DFT (r2SCAN) predicts that ordered Sn₂.₅Ge₀.₅N₄ (Pm, No. 6) (remark: doubtful: the cell and its end members may not have kept one structure) has an excess enthalpy over a mechanical mixture of P63/m Ge₃N₄ and P63/m Sn₃N₄ of 35.02 meV atom⁻¹.